Calculated properties

6H-SiC (space group P63mc), started as P63mc (form 1)
functional: GFN1-xTB (tight binding)
energy relative to the R3m structure: 2.02 meV/atom